DFT results

an adlayer of EtCp on Rh(100), 1.82 nm² cell; rev-vdW-DF2 (remark: not checked against measurements); integral formation energy per adsorbate at 0.6 nm⁻², CH4(g)/H2(g) references 4.14 eV; integral formation energy per adsorbate at 1.1 nm⁻², CH4(g)/H2(g) references 4.18 eV; integral formation energy per adsorbate at 1.7 nm⁻², CH4(g)/H2(g) references 4.22 eV; integral formation energy per adsorbate at 2.2 nm⁻², CH4(g)/H2(g) references 4.24 eV; integral formation energy per adsorbate at 2.8 nm⁻², CH4(g)/H2(g) references 4.33 eV
amorphous indium-gallium oxide (2:1 In:Ga), Ga atom (bonded to 4 O; 3.61 Å from the defect) (the lower in shift of 2 such) at an O vacancy holding two H (charge +2; as one H on metal and a hydroxyl; the missing O was bonded to 4 In; nearest metals In at 2.1 Å, In at 2.2 Å, In at 2.5 Å, In at 2.6 Å and Ga at 3.6 Å); r²SCAN (remark: not checked against measurements; a learned potential made the glass; without the cell's charged background, about 0.2 eV higher per unit of positive charge; with the core hole its sign may differ); initial-state contribution to the Ga 1s binding energy shift from the average over Ga atoms in the defect-free film 0.24 eV; Ga 1s BE shift (initial state only, same atom, defective minus pristine) 0.21 eV
wurtzite GaN (P63mc), Fe on Ga's site next to interstitial Li, charge 0, spin 2, about Cs symmetry, nucleus: Ga with 4 N at 1.91 to 1.97 Å, 3.19 Å from the atom with the most spin; HSE06 (remark: the isotropic part lacks core polarization); ⁶⁹Ga A-tensor eigenvalue of least magnitude 8.02 MHz; middle principal value of A(⁶⁹Ga) by magnitude 8.70 MHz; principal value of A(⁶⁹Ga) with the greatest magnitude 10.8 MHz
Si DB with Si_2O backbonding near the HfO2/Si(001) interface, 0.4 Å into the Si from interface 1, the upper (001) face of Si against HfO2, total charge 0, reaction: Si• + H2S → Si-SH + H; LC-ωPBE (remark: one path at one site in one model; the bonds that change differ from those named; the released atom ends up bonded, not free; not checked against measurements); Ea,rev 0.69 eV
aqueous conversion of [Fe(C6H6O7)(H2O)3] (octahedral, quintet, ligand bound by 1 alcohol OH and 2 carboxyl O, protonated at carboxyl O and coordinated alcohol O) to [Fe(C6H6O7)(H2O)4] (octahedral, quintet, ligand bound by 1 alcohol OH and 1 carboxyl O, protonated at carboxyl O and coordinated alcohol O), balanced by liquid water; ligand, in any protonation state: citrate; r²SCAN-D4/SMD//B3LYP-D4 with no outer waters (remark: not checked against measurements); standard Gibbs energy change (ΔG°, 25 °C) 14.6 kJ mol⁻¹
reaction CO* → C* + O* on Al-terminated γ-TiAl(110) precovered with 17.5 Al per nm², surface cell area 1.37 nm²; r²SCAN+rVV10//rev-vdW-DF2 (remark: not checked against measurements; the slab's lower magnetic state isn't used); ΔE of reaction with adsorbates at infinite separation -1.81 eV
Ga diffusion along the Σ11 (113)[1-10] symmetric tilt grain boundary in fcc Cu; RPBE (remark: the same calculation in r2SCAN missed its lab check); relative stability of substitutional Ga (energy above the lowest-energy Ga state there) 0.00 eV; energy of the Ga_Cu–v_Cu pair above the most favourable Ga configuration there 0.75 eV; energy penalty for Ga as an interstitial or interstitialcy relative to its most stable state there 1.78 eV
GaAlSb2 (P-4m2), barium replacing aluminum, atomically ordered alloy; r²SCAN+rVV10 with HSE06 band edges (remark: spin-orbit coupling matters here, and is left out; this method missed its lab check); (−/0) level relative to the valence band maximum 0.52 eV; (−/0) level's depth below the conduction band minimum 0.57 eV